Calculated properties

Cr2Co3Zn in P4/mmm, No. 123 was studied in r2SCAN, where its interband part of Im ε(ω) at a photon energy of 0.5 eV equals 62, its interband part of Im ε(ω) at a photon energy of 0.75 eV equals 41, its interband part of Im ε(ω) at a photon energy of 1 eV equals 28, its interband part of Im ε(ω) at a photon energy of 1.25 eV equals 30, its interband part of Im ε(ω) at a photon energy of 1.5 eV equals 29 and its interband part of Im ε(ω) at a photon energy of 2 eV equals 36.

Within r2SCAN, CeGa6 in P4/nbm, No. 125 is found to have an interband part of Im ε(ω) at a photon energy of 3 eV of 24 and an interband part of Im ε(ω) at a photon energy of 5 eV of 6.5.

Zr3TaN2 in Cmcm, No. 63 was studied in r2SCAN, where its interband part of Im ε(ω) at a photon energy of 0.5 eV equals 32, its interband part of Im ε(ω) at a photon energy of 0.75 eV equals 28, its interband part of Im ε(ω) at a photon energy of 1 eV equals 23, its interband part of Im ε(ω) at a photon energy of 1.25 eV equals 19, its interband part of Im ε(ω) at a photon energy of 1.5 eV equals 17 and its interband part of Im ε(ω) at a photon energy of 2 eV equals 14.

Hf4AlSn in I422 was studied in r2SCAN, where its interband part of Im ε(ω) at a photon energy of 3 eV equals 14 and its interband part of Im ε(ω) at a photon energy of 5 eV equals 7.3.

Within r2SCAN, Sc3NiPd2 in P4/mmm is found to have an interband part of Im ε(ω) at a photon energy of 0.5 eV of 21, an interband part of Im ε(ω) at a photon energy of 0.75 eV of 17, an interband part of Im ε(ω) at a photon energy of 1 eV of 17, an interband part of Im ε(ω) at a photon energy of 1.25 eV of 8.7, an interband part of Im ε(ω) at a photon energy of 1.5 eV of 5.6 and an interband part of Im ε(ω) at a photon energy of 2 eV of 6.7.

Within r2SCAN, Sc2RuZn4 in P4/nmm, No. 129 is found to have an interband part of Im ε(ω) at a photon energy of 3 eV of 17 and an interband part of Im ε(ω) at a photon energy of 5 eV of 8.3.

Lu5Tl3 in P6_3/mcm, No. 193 was studied in r2SCAN, where its interband part of Im ε(ω) at a photon energy of 0.5 eV equals 46, its interband part of Im ε(ω) at a photon energy of 0.75 eV equals 37, its interband part of Im ε(ω) at a photon energy of 1 eV equals 28, its interband part of Im ε(ω) at a photon energy of 1.25 eV equals 26, its interband part of Im ε(ω) at a photon energy of 1.5 eV equals 25 and its interband part of Im ε(ω) at a photon energy of 2 eV equals 18.

Hf4Ir3Pd in Pm was studied in r2SCAN, where its interband part of Im ε(ω) at a photon energy of 3 eV equals 18 and its interband part of Im ε(ω) at a photon energy of 5 eV equals 14.

Within r²SCAN+rVV10, Ti3TaTe8 in R-3m is found to have an interband part of Im ε(ω) at a photon energy of 3 eV of 8.6 and an interband part of Im ε(ω) at a photon energy of 5 eV of 7.7.

Within r2SCAN, InGaSn in Fmmm, No. 69 is found to have an interband part of Im ε(ω) at a photon energy of 0.5 eV of 185, an interband part of Im ε(ω) at a photon energy of 0.75 eV of 127, an interband part of Im ε(ω) at a photon energy of 1 eV of 83, an interband part of Im ε(ω) at a photon energy of 1.25 eV of 61, an interband part of Im ε(ω) at a photon energy of 1.5 eV of 44 and an interband part of Im ε(ω) at a photon energy of 2 eV of 22.

BaCaGa2Al2 in P-3m1, No. 164 was studied in r2SCAN, where its interband part of Im ε(ω) at a photon energy of 3 eV equals 16 and its interband part of Im ε(ω) at a photon energy of 5 eV equals 6.2.

Ba2Pt4GaGe3 in P-4m2, No. 115 was studied in r2SCAN, where its interband part of Im ε(ω) at a photon energy of 0.5 eV equals 68, its interband part of Im ε(ω) at a photon energy of 0.75 eV equals 49, its interband part of Im ε(ω) at a photon energy of 1 eV equals 32, its interband part of Im ε(ω) at a photon energy of 1.25 eV equals 25, its interband part of Im ε(ω) at a photon energy of 1.5 eV equals 22 and its interband part of Im ε(ω) at a photon energy of 2 eV equals 13.

Within r2SCAN, Sr2Ni5Zn5 in Pmmm, No. 47 is found to have an interband part of Im ε(ω) at a photon energy of 0.5 eV of 59, an interband part of Im ε(ω) at a photon energy of 0.75 eV of 42, an interband part of Im ε(ω) at a photon energy of 1 eV of 37, an interband part of Im ε(ω) at a photon energy of 1.25 eV of 28, an interband part of Im ε(ω) at a photon energy of 1.5 eV of 20 and an interband part of Im ε(ω) at a photon energy of 2 eV of 12.

AuBi2Sb2 in C2/m, No. 12 was studied in r²SCAN+rVV10, where its interband part of Im ε(ω) at a photon energy of 0.5 eV equals 150, its interband part of Im ε(ω) at a photon energy of 0.75 eV equals 127, its interband part of Im ε(ω) at a photon energy of 1 eV equals 71, its interband part of Im ε(ω) at a photon energy of 1.25 eV equals 44, its interband part of Im ε(ω) at a photon energy of 1.5 eV equals 26 and its interband part of Im ε(ω) at a photon energy of 2 eV equals 11.

Within r2SCAN, La3Mg7In2 in R-3m, No. 166 is found to have an interband part of Im ε(ω) at a photon energy of 3 eV of 9.4 and an interband part of Im ε(ω) at a photon energy of 5 eV of 4.4.

Within r2SCAN, YNiCuIn in F-43m, No. 216 is found to have an interband part of Im ε(ω) at a photon energy of 0.5 eV of 83, an interband part of Im ε(ω) at a photon energy of 0.75 eV of 47, an interband part of Im ε(ω) at a photon energy of 1 eV of 30, an interband part of Im ε(ω) at a photon energy of 1.25 eV of 20, an interband part of Im ε(ω) at a photon energy of 1.5 eV of 20 and an interband part of Im ε(ω) at a photon energy of 2 eV of 12.